Relaxed structures from a DFT study of these cases:
- an O vacancy with added 2 Cl near the interface of SiO2 on Si(001) (model 2)
- an O vacancy near the interface of SiO2 on Si(001) (model 2)

They can include metastable forms and reference structures, such as a clean host or a free molecule. Learned potentials proposed many of the starting structures, and made any amorphous part.

A periodic cell (Cl2H6O83Si167, charge -2), relaxed in r2SCAN:
258
Lattice="12.1738 0 0 0 12.1738 0 0.0833 -0.0539 29.9199" pbc="T T T"
H 12.067 8.179 0.046
Si 9.037 6.955 0.209
Si 7.012 10.767 0.54
O 7.823 7.953 0.637
Si 4.077 5.242 0.666
Si 0.913 0.426 0.824
O 8.55 5.573 0.897
H 3.5 1.253 1.044
O 3.788 6.788 1.045
Si 10.045 3.029 1.091
Si 11.124 7.758 1.097
O 2.014 11.425 1.126
Si 4.884 1.772 1.202
Si 0.005 4.109 1.237
Si 10.887 11.659 1.244
Si 7.286 8.849 1.934
O 2.945 9.1 1.857
Si 6.11 0.062 2.209
Si 8.7 4.6 2.22
Si 1.109 2.338 2.309
Si 4.702 3.76 2.37
Si 3.498 7.653 2.407
Si 2.476 10.563 2.443
Si 9.885 1.163 2.466
Si 12.021 6.077 2.473
Si 10.952 9.669 2.451
Si 6.709 4.274 3.522
Si 5.553 8 3.482
Si 7.894 0.668 3.625
Si 8.991 9.19 3.608
Si 4.312 11.499 3.605
Si 2.932 2.997 3.687
Si 1.764 6.677 3.71
Si 10.225 5.465 3.81
Si 0.598 10.222 3.817
Si 11.606 1.815 3.872
Si 6.078 6.123 4.87
Si 3.643 1.157 4.974
Si 7.266 2.48 4.978
Si 2.353 4.832 5.05
Si 9.604 7.353 5.034
Si 4.896 9.706 4.994
Si 8.449 10.995 5.001
Si 12.183 12.104 5.124
Si 10.918 3.659 5.152
Si 1.171 8.43 5.164
Si 4.25 5.472 6.305
Si 1.854 0.552 6.414
Si 5.45 1.823 6.352
Si 9.064 3.027 6.426
Si 7.812 6.698 6.383
Si 11.455 7.879 6.437
Si 3.058 9.087 6.389
Si 6.66 10.353 6.387
Si 10.291 11.539 6.395
Si 0.57 4.255 6.482
Si 6.055 -0.003 7.736
Si 4.827 3.647 7.723
Si 3.625 7.26 7.738
Si 9.695 1.187 7.762
Si 1.196 2.377 7.769
Si 8.454 4.871 7.756
Si 12.098 6.078 7.809
Si 7.234 8.523 7.754
Si 10.886 9.726 7.766
Si 2.433 10.901 7.765
Si 7.882 0.553 9.108
Si 11.537 1.758 9.129
Si 3.01 3.011 9.117
Si 6.64 4.236 9.116
Si 10.275 5.447 9.146
Si 1.781 6.709 9.114
Si 5.413 7.906 9.115
Si 9.064 9.109 9.115
Si 0.559 10.333 9.094
Si 4.248 11.544 9.108
Si 7.239 2.364 10.441
Si 2.376 4.858 10.441
Si 3.598 1.158 10.481
Si 10.905 3.59 10.47
Si 6.039 6.087 10.457
Si 9.683 7.305 10.481
Si 1.143 8.536 10.482
Si 4.831 9.737 10.488
Si 8.496 10.924 10.504
Si 12.143 12.105 10.533
Si 5.427 1.741 11.826
Si 9.072 2.922 11.792
Si 0.553 4.249 11.816
Si 4.204 5.465 11.786
Si 7.863 6.713 11.827
Si 2.952 9.204 11.816
Si 1.8 0.53 11.905
Si 11.487 7.925 11.865
Si 6.67 10.327 11.852
Si 10.326 11.456 11.915
Si 8.435 4.793 13.039
Si 3.537 7.339 13.047
Si 1.211 2.428 13.147
Si 4.819 3.603 13.112
Si 9.687 1.118 13.211
Si 12.043 6.074 13.162
Si 7.321 8.545 13.242
Si 5.997 12.1 13.25
Si 10.93 9.659 13.384
Si 2.377 10.901 13.386
Si 6.651 4.206 14.426
Si 1.743 6.733 14.407
Si 5.346 7.971 14.361
Si 11.566 1.801 14.463
Si 3.053 3.01 14.512
Si 10.177 5.375 14.452
Si 7.844 0.483 14.577
Si 9.111 9.091 14.808
Si 0.555 10.271 14.843
Si 4.242 11.495 14.753
Si 5.996 6.131 15.58
Si 2.453 4.948 15.686
Si 7.382 2.434 15.779
Si 10.9 3.597 15.813
Si 9.023 6.893 15.85
Si 12.134 0.126 15.996
Si 3.675 1.275 15.993
O 7.411 6.81 16.119
Si 1.303 8.296 16.121
Si 4.911 9.563 16.065
Si 8.484 10.973 16.161
Si 0.507 4.539 16.966
Si 4.123 6.016 17.003
Si 10.091 0.261 17.211
Si 5.617 2.002 17.183
Si 9.296 2.527 17.174
Si 1.765 0.913 17.32
Si 3.359 8.294 17.329
Si 6.756 9.961 17.519
Cl 9.419 5.896 17.673
Si 0.318 6.781 17.741
O 5.441 3.359 18.073
O 6.207 0.901 18.231
H 2.139 12.001 18.261
Si 1.485 3.015 18.454
Si 4.317 4.385 18.631
O 9.015 3.107 18.705
O 11.398 7.532 18.676
O 10.629 10.021 18.748
O 2.999 3.463 18.894
O 3.168 8.74 18.925
Si 6.063 11.649 18.965
Cl 1.699 6.155 19.25
Si 10.692 11.564 19.266
Si 7.326 8.465 19.371
O 6.432 7.08 19.455
Si 10.497 8.594 19.479
O 8.935 8.183 19.558
O 4.562 11.6 19.586
O 0.631 2.934 19.835
O 12.187 11.874 19.851
O 4.861 4.984 20.041
O 7.088 11.598 20.223
Si 8.946 3.022 20.313
Si 3.127 8.484 20.534
O 9.695 11.791 20.536
Si 5.472 6.379 20.582
H 6.907 9.196 20.587
O 8.096 1.741 20.785
O 2.414 0.105 20.88
O 10.429 2.836 20.911
O 11.172 8.802 20.93
Si 8.253 0.156 21.049
O 8.266 4.333 20.992
O 4.233 7.364 20.961
Si 3.79 11.426 20.986
O 1.643 8.225 21.146
Si 0.835 0.02 21.213
Si 12.003 2.795 21.21
O 3.55 9.863 21.258
O 11.872 6.517 21.797
Si 0.166 8.064 21.773
O 0.277 1.387 21.872
O 6.382 5.966 21.87
O 4.684 11.942 22.228
O 0.153 3.962 22.262
Si 7.352 4.73 22.28
O 0.679 11.021 22.293
H 8.12 12.038 22.476
O 6.522 3.412 22.743
Si 12.055 5.392 22.93
O 0.106 8.716 23.264
O 8.245 5.175 23.564
Si 12.23 10.304 23.583
Si 4.635 0.092 23.803
O 1.176 5.847 23.759
O 10.719 10.853 23.776
O 4.936 1.663 23.935
O 10.803 5.396 23.941
Si 6.137 2.7 24.144
O 3.169 11.92 24.392
Si 9.455 4.824 24.589
O 5.743 11.457 24.64
O 9.64 3.217 24.74
O 7.397 1.91 24.801
O 8.232 10.69 24.798
O 5.57 6.436 24.946
O 6.337 8.936 24.945
O 0.956 10.61 24.898
O 3.259 5.182 25.015
Si 9.752 11.149 25.038
O 5.604 3.841 25.142
Si 1.681 5.414 25.213
O 9.703 0.586 25.263
Si 8.887 1.972 25.449
Si 6.748 10.44 25.364
Si 4.767 5.153 25.519
Si 2.402 11.034 25.499
O 0.973 3.994 25.599
Si 6.05 7.663 25.88
O 3.291 9.738 25.885
O 9.208 5.499 26.045
O 1.341 6.624 26.237
O 10.357 10.2 26.196
O 2.906 2.524 26.615
O 7.388 7.279 26.697
O 0.452 1.576 26.811
Si 1.356 2.945 26.786
O 4.877 7.982 26.944
O 2.192 11.824 26.891
O 8.785 2.29 27.023
O 6.682 10.564 26.99
O 4.739 5.238 27.132
H 3.6 2.707 27.258
Si 8.284 6.056 27.26
Si 3.733 9.053 27.298
O 12.039 8.519 27.488
Si 1.117 7.453 27.618
Si 11.149 9.894 27.564
Si 0.92 0.262 27.677
O 7.304 4.855 27.751
O 12.043 11.221 27.836
O 2.442 8.335 27.952
O 5.426 2.967 28.074
O 1.053 3.74 28.14
O 5.53 0.348 28.229
Si 5.771 4.557 28.164
O 4.407 10.13 28.309
Si 5.842 10.918 28.367
O 9.253 0.174 28.468
Si 8.88 1.752 28.533
O 9.153 6.617 28.507
O 10.003 9.818 28.726
O 0.935 6.311 28.763
Si 5.864 1.72 29.038
O 1.264 0.779 29.171
O 7.459 1.885 29.284
Si 1.292 4.802 29.319
O 9.904 2.654 29.388
O 5.484 5.157 29.625
Si 9.377 11.116 29.568
O 2.882 4.696 29.701

A periodic cell (Cl2H6O83Si167, charge -1, net moment 1 μB), relaxed in r2SCAN:
258
Lattice="12.1738 0 0 0 12.1738 0 0.0833 -0.0539 29.9199" pbc="T T T"
H 12.126 8.195 0.06
Si 9.08 6.956 0.198
Si 7.029 10.75 0.537
O 7.859 7.935 0.65
Si 4.117 5.242 0.674
Si 0.942 0.405 0.806
O 8.615 5.577 0.909
H 3.526 1.23 1.102
Si 10.067 3.009 1.072
O 3.851 6.791 1.056
Si 11.17 7.759 1.093
O 2.046 11.416 1.137
Si 4.91 1.758 1.216
Si 0.032 4.097 1.221
Si 10.912 11.641 1.244
Si 7.319 8.84 1.931
O 2.985 9.095 1.88
Si 6.144 0.052 2.21
Si 8.738 4.591 2.215
Si 1.136 2.329 2.294
Si 4.736 3.751 2.375
Si 3.538 7.646 2.414
Si 9.921 1.15 2.465
Si 12.057 6.068 2.463
Si 10.992 9.659 2.463
Si 2.513 10.56 2.452
Si 6.744 4.27 3.526
Si 5.589 7.996 3.499
Si 7.93 0.662 3.627
Si 9.03 9.187 3.615
Si 4.351 11.492 3.614
Si 2.955 2.998 3.683
Si 1.797 6.673 3.707
Si 10.271 5.455 3.813
Si 0.637 10.22 3.826
Si 11.644 1.807 3.866
Si 6.131 6.122 4.89
Si 3.676 1.157 4.978
Si 7.31 2.476 4.985
Si 9.637 7.346 5.04
Si 4.938 9.708 5.013
Si 8.487 10.993 5.011
Si 2.39 4.833 5.052
Si 0.047 12.103 5.125
Si 10.97 3.65 5.151
Si 1.22 8.427 5.169
Si 5.488 1.827 6.348
Si 4.293 5.475 6.306
Si 1.891 0.558 6.419
Si 9.111 3.03 6.424
Si 7.856 6.698 6.4
Si 11.498 7.881 6.433
Si 3.103 9.088 6.404
Si 6.703 10.356 6.403
Si 10.331 11.537 6.396
Si 0.613 4.264 6.484
Si 6.096 0.009 7.738
Si 4.883 3.656 7.715
Si 3.68 7.264 7.746
Si 9.74 1.188 7.759
Si 1.247 2.393 7.774
Si 8.5 4.869 7.764
Si 12.139 6.081 7.819
Si 7.279 8.524 7.764
Si 10.927 9.725 7.774
Si 2.481 10.914 7.776
Si 7.926 0.574 9.109
Si 11.58 1.776 9.123
Si 3.066 3.039 9.114
Si 6.69 4.241 9.126
Si 1.83 6.707 9.122
Si 5.468 7.906 9.131
Si 9.105 9.11 9.126
Si 0.607 10.332 9.106
Si 4.292 11.569 9.122
Si 10.316 5.454 9.16
Si 3.672 1.209 10.489
Si 7.305 2.381 10.464
Si 10.943 3.595 10.477
Si 2.435 4.867 10.467
Si 6.1 6.088 10.481
Si 9.719 7.308 10.497
Si 1.199 8.531 10.492
Si 4.878 9.749 10.486
Si 8.526 10.936 10.492
Si 12.189 12.129 10.513
Si 9.122 2.95 11.834
Si 0.593 4.255 11.81
Si 4.273 5.472 11.82
Si 3.02 9.2 11.823
Si 1.853 0.592 11.866
Si 5.503 1.782 11.856
Si 7.908 6.711 11.864
Si 11.533 7.929 11.866
Si 6.706 10.341 11.852
Si 10.361 11.486 11.876
Si 8.515 4.815 13.12
Si 3.624 7.346 13.093
Si 9.734 1.12 13.221
Si 1.243 2.451 13.165
Si 4.932 3.64 13.172
Si 12.078 6.059 13.165
Si 7.359 8.573 13.238
Si 10.956 9.702 13.337
Si 2.442 10.965 13.309
Si 6.052 12.117 13.257
Si 1.769 6.745 14.377
Si 5.433 7.985 14.433
Si 11.602 1.806 14.497
Si 3.103 3.044 14.496
Si 6.751 4.266 14.549
Si 10.259 5.391 14.543
Si 7.89 0.494 14.598
Si 0.621 10.366 14.709
Si 4.268 11.52 14.731
Si 9.159 9.031 14.751
Si 2.557 4.992 15.659
Si 6.231 6.249 15.745
Si 7.433 2.422 15.858
Si 10.913 3.561 15.88
Si 1.222 8.417 15.937
Si 12.198 0.12 16.005
Si 3.674 1.287 15.971
Si 9.357 6.92 16.075
Si 4.86 9.593 16.087
Si 8.514 10.911 16.106
O 7.645 6.987 16.219
Si 0.758 4.129 16.806
Si 4.173 6.059 17.036
Si 11.444 7.656 17.062
Si 10.147 0.133 17.206
Si 5.581 2.018 17.183
Si 9.338 2.437 17.283
Si 3.226 8.27 17.283
Si 1.851 0.785 17.391
Si 6.745 10.009 17.507
Cl 9.247 5.498 17.809
O 5.315 3.393 18.016
O 10.971 8.867 18.076
H 2.26 11.73 18.131
O 6.051 0.946 18.304
Si 1.524 2.861 18.536
Cl 0.223 6.375 18.506
Si 4.257 4.415 18.694
O 9.009 2.864 18.851
O 3.025 8.606 18.889
Si 6.102 11.677 19.012
O 2.918 3.556 19.06
Si 7.227 8.45 19.306
O 6.293 7.104 19.406
O 8.801 8.005 19.439
Si 10.527 11.75 19.428
Si 10.172 8.855 19.479
O 9.731 10.371 19.721
O 4.626 11.422 19.654
O 0.466 2.902 19.775
O 12.114 11.725 19.843
O 4.885 4.957 20.09
O 7.204 11.78 20.204
Si 8.89 3.113 20.445
O 9.768 0.492 20.528
Si 3.017 8.377 20.493
H 6.883 9.225 20.526
Si 5.435 6.39 20.597
O 11.172 8.508 20.671
O 2.382 0.077 20.81
O 8.192 4.489 20.969
O 4.171 7.338 20.957
O 1.578 7.875 21.012
Si 3.714 11.322 20.974
Si 8.246 0.427 21.116
O 7.897 2.003 21.104
O 10.369 3.085 21.106
Si 0.8 -0.035 21.165
Si 11.945 2.787 21.226
O 3.287 9.791 21.214
Si 0.092 7.854 21.633
O 0.192 1.326 21.787
O 11.781 6.329 21.791
O 6.359 6.084 21.901
O 4.606 11.769 22.242
O 0.306 3.848 22.314
Si 7.327 4.84 22.302
O 0.684 10.99 22.272
H 8.214 12.045 22.47
O 6.457 3.564 22.814
Si 12.085 5.269 22.95
O 12.21 8.634 23.069
Si 12.222 10.194 23.503
O 8.281 5.236 23.565
Si 4.61 0.038 23.786
O 4.944 1.612 23.803
O 1.185 5.829 23.756
O 10.723 10.767 23.762
O 10.862 5.26 23.993
Si 6.093 2.689 24.12
O 3.147 11.901 24.41
Si 9.458 4.792 24.59
O 5.727 11.43 24.645
O 9.573 3.18 24.738
O 7.349 1.875 24.767
O 0.979 10.428 24.822
O 8.222 10.63 24.774
O 6.318 8.894 24.949
O 5.634 6.349 24.981
Si 9.742 11.1 25.007
O 3.264 5.212 25.054
O 9.666 0.54 25.221
O 5.504 3.727 25.206
Si 1.679 5.41 25.216
Si 6.738 10.403 25.348
Si 8.834 1.921 25.42
Si 2.381 10.948 25.458
O 1.005 3.977 25.614
Si 4.767 5.106 25.55
Si 6.068 7.616 25.887
O 3.32 9.693 25.868
O 9.228 5.475 26.052
O 1.308 6.617 26.234
O 10.34 10.181 26.197
O 2.912 2.413 26.625
O 7.412 7.273 26.717
O 0.453 1.559 26.819
Si 1.384 2.911 26.783
O 2.121 11.726 26.849
O 4.882 7.926 26.944
O 8.736 2.221 27.007
O 6.69 10.543 26.981
H 3.643 2.714 27.176
O 4.742 5.202 27.167
Si 8.308 6.042 27.258
Si 3.745 9.011 27.283
O 12.036 8.511 27.505
Si 1.113 7.442 27.614
Si 11.133 9.877 27.562
Si 0.904 0.227 27.661
O 7.327 4.841 27.76
O 2.445 8.315 27.945
O 11.995 11.219 27.86
O 5.456 2.943 28.093
O 1.124 3.713 28.146
Si 5.799 4.533 28.177
O 5.53 0.314 28.252
O 4.421 10.086 28.302
Si 5.846 10.884 28.351
O 9.277 0.153 28.483
Si 8.875 1.723 28.523
O 9.183 6.603 28.508
O 9.993 9.786 28.736
O 0.946 6.296 28.765
Si 5.876 1.689 29.045
O 1.294 0.733 29.154
O 7.469 1.833 29.31
Si 1.327 4.793 29.31
O 9.891 2.649 29.375
O 5.525 5.132 29.644
Si 9.391 11.093 29.571
O 2.907 4.705 29.735

A periodic cell (Cl2H6O83Si167, charge +2), relaxed in r2SCAN:
258
Lattice="12.1738 0 0 0 12.1738 0 0.0833 -0.0539 29.9199" pbc="T T T"
H 12.149 8.173 0.072
Si 9.085 6.928 0.196
Si 7.025 10.734 0.52
Si 4.135 5.236 0.664
O 7.872 7.906 0.68
Si 0.947 0.39 0.81
O 8.63 5.547 0.916
H 3.537 1.223 1.12
Si 10.086 2.988 1.082
O 3.889 6.784 1.076
Si 11.175 7.736 1.086
Si 4.926 1.747 1.207
Si 0.049 4.079 1.207
O 2.047 11.401 1.158
Si 10.914 11.625 1.252
Si 7.322 8.833 1.924
O 2.985 9.076 1.915
Si 6.155 0.033 2.201
Si 8.75 4.57 2.222
Si 1.148 2.316 2.294
Si 4.753 3.74 2.368
Si 3.554 7.629 2.423
Si 9.925 1.125 2.481
Si 12.067 6.045 2.457
Si 10.989 9.631 2.461
Si 2.517 10.546 2.463
Si 6.753 4.254 3.533
Si 5.605 7.981 3.527
Si 7.933 0.641 3.635
Si 9.027 9.171 3.633
Si 4.368 11.481 3.618
Si 2.973 2.983 3.674
Si 1.796 6.644 3.715
Si 10.286 5.438 3.82
Si 0.625 10.204 3.837
Si 11.653 1.8 3.866
Si 6.145 6.103 4.904
Si 3.69 1.143 4.979
Si 7.317 2.458 4.992
Si 9.642 7.324 5.041
Si 4.942 9.692 5.021
Si 8.488 10.974 5.025
Si 2.411 4.807 5.053
Si 0.043 12.085 5.129
Si 10.986 3.637 5.16
Si 1.226 8.401 5.166
Si 4.297 5.457 6.319
Si 1.896 0.556 6.409
Si 5.496 1.815 6.354
Si 9.115 3.022 6.424
Si 7.859 6.693 6.424
Si 11.494 7.87 6.44
Si 3.099 9.076 6.412
Si 6.703 10.349 6.422
Si 10.336 11.527 6.411
Si 0.625 4.257 6.489
Si 4.895 3.636 7.729
Si 6.092 -0.003 7.755
Si 9.746 1.181 7.763
Si 1.265 2.383 7.774
Si 8.514 4.857 7.77
Si 12.156 6.071 7.82
Si 3.683 7.243 7.753
Si 7.28 8.517 7.787
Si 10.934 9.706 7.787
Si 2.468 10.899 7.77
Si 7.929 0.58 9.113
Si 11.59 1.776 9.114
Si 3.071 3.025 9.126
Si 6.69 4.24 9.136
Si 1.828 6.706 9.133
Si 5.454 7.904 9.147
Si 9.108 9.124 9.149
Si 0.617 10.326 9.119
Si 4.271 11.573 9.119
Si 10.319 5.454 9.162
Si 3.659 1.185 10.513
Si 7.314 2.38 10.469
Si 10.964 3.59 10.468
Si 2.447 4.858 10.464
Si 6.102 6.081 10.492
Si 9.729 7.301 10.498
Si 1.213 8.521 10.515
Si 4.833 9.742 10.486
Si 8.537 10.954 10.514
Si 12.2 12.13 10.508
Si 9.131 2.962 11.831
Si 0.603 4.241 11.805
Si 4.257 5.48 11.831
Si 6.664 10.387 11.804
Si 1.843 0.553 11.903
Si 5.5 1.78 11.854
Si 7.907 6.723 11.863
Si 11.536 7.936 11.863
Si 3.017 9.188 11.88
Si 10.387 11.542 11.892
Si 8.536 4.821 13.115
Si 12.112 6.056 13.139
Si 1.258 2.435 13.168
Si 4.934 3.64 13.151
Si 3.643 7.325 13.158
Si 7.283 8.607 13.17
Si 9.77 1.175 13.264
Si 10.97 9.727 13.311
Si 6.043 12.119 13.256
Si 2.405 10.92 13.386
Si 1.766 6.7 14.415
Si 3.127 2.99 14.489
Si 6.737 4.278 14.517
Si 10.285 5.446 14.515
Si 5.465 7.979 14.494
Si 7.888 0.529 14.589
Si 11.638 1.883 14.576
Si 9.05 9.258 14.598
Si 4.278 11.498 14.748
Si 0.567 10.284 14.813
Si 2.651 4.945 15.648
Si 9.271 7.218 15.707
Si 7.46 2.464 15.81
Si 6.3 6.21 15.786
Si 12.167 0.113 16.044
Si 3.722 1.261 15.988
Si 11.049 3.731 15.978
Si 1.081 8.233 16.058
Si 4.827 9.573 16.118
Si 8.465 10.992 16.163
O 7.796 6.736 16.346
Si 0.924 4.323 17.075
Si 4.24 6.007 17.057
Si 11.1 7.506 17.116
Si 5.656 2.017 17.197
Si 9.361 2.58 17.237
Si 10.12 0.238 17.28
Si 3.197 8.195 17.308
Si 1.882 0.688 17.375
Si 6.709 9.986 17.556
O 5.478 3.4 18.036
H 2.287 11.629 18.101
Cl 10.42 5.812 18.229
O 6.148 0.902 18.254
O 11.059 8.656 18.256
Si 1.645 2.716 18.569
Cl 1.228 5.847 18.571
O 8.981 3.228 18.701
Si 4.335 4.331 18.719
O 3.063 8.563 18.896
O 3.096 3.315 19.035
Si 6.075 11.672 19.048
Si 7.183 8.422 19.373
O 6.228 7.094 19.461
O 8.751 7.962 19.497
O 9.658 10.339 19.546
Si 10.45 11.746 19.506
Si 10.125 8.813 19.575
O 4.568 11.503 19.626
O 0.584 2.8 19.789
O 12.037 11.684 19.884
O 4.863 4.926 20.122
Si 8.887 3.228 20.328
O 7.138 11.758 20.269
Si 2.988 8.372 20.511
H 6.838 9.229 20.568
O 9.695 0.351 20.704
Si 5.379 6.363 20.66
O 2.319 0.058 20.776
O 7.852 2.068 20.767
O 10.38 3.007 20.902
O 1.491 7.965 20.945
O 11.047 8.593 20.853
O 8.26 4.56 21.008
O 4.09 7.286 21.006
Si 3.676 11.342 20.967
Si 8.133 0.523 21.13
Si 11.944 2.746 21.19
O 3.316 9.79 21.188
Si 0.753 12.107 21.194
Si 12.232 7.893 21.689
O 0.137 1.295 21.805
O 11.788 6.35 21.771
O 6.321 6.042 21.94
O 4.557 11.805 22.226
O 0.229 3.845 22.26
Si 7.348 4.84 22.339
O 0.696 10.959 22.301
H 7.958 0.234 22.553
O 6.563 3.493 22.802
Si 12.069 5.27 22.925
O 0.083 8.618 23.147
O 8.268 5.269 23.607
Si 12.235 10.188 23.556
O 1.189 5.784 23.723
Si 4.602 0.047 23.783
O 4.963 1.614 23.797
O 10.731 10.755 23.779
O 10.851 5.269 23.969
Si 6.122 2.673 24.129
O 3.148 11.917 24.427
Si 9.463 4.798 24.603
O 5.724 11.413 24.607
O 9.563 3.182 24.72
O 7.35 1.857 24.822
O 8.224 10.648 24.763
O 6.337 8.889 24.937
O 0.982 10.45 24.868
O 3.258 5.197 25.048
O 5.621 6.359 24.965
Si 9.745 11.101 25.016
O 9.686 0.542 25.229
O 5.523 3.746 25.169
Si 1.672 5.388 25.196
Si 6.739 10.403 25.326
Si 8.853 1.92 25.431
Si 4.766 5.109 25.532
Si 2.399 10.958 25.483
O 0.992 3.961 25.607
Si 6.078 7.613 25.875
O 3.34 9.698 25.87
O 9.264 5.463 26.073
O 1.29 6.602 26.206
O 10.329 10.18 26.214
O 2.919 2.393 26.581
O 7.424 7.256 26.7
O 0.459 1.543 26.826
Si 1.394 2.891 26.763
O 4.904 7.925 26.945
O 2.148 11.72 26.886
O 8.785 2.229 27.019
O 6.681 10.549 26.963
H 3.654 2.694 27.126
O 4.749 5.193 27.152
Si 8.317 6.032 27.252
Si 3.754 8.995 27.276
O 12.039 8.496 27.504
Si 1.115 7.426 27.586
Si 11.143 9.864 27.56
Si 0.911 0.215 27.668
O 7.339 4.83 27.757
O 2.452 8.287 27.923
O 12.005 11.204 27.874
O 5.464 2.934 28.085
O 1.169 3.688 28.141
Si 5.808 4.526 28.158
O 5.521 0.303 28.26
O 4.421 10.066 28.314
Si 5.834 10.875 28.327
O 9.29 0.138 28.494
Si 8.891 1.71 28.525
O 9.18 6.595 28.515
O 0.947 6.282 28.748
O 10.011 9.765 28.752
Si 5.887 1.682 29.029
O 1.289 0.725 29.17
O 7.479 1.813 29.305
Si 1.341 4.785 29.285
O 9.905 2.621 29.401
O 5.534 5.119 29.633
Si 9.4 11.071 29.563
O 2.906 4.712 29.761
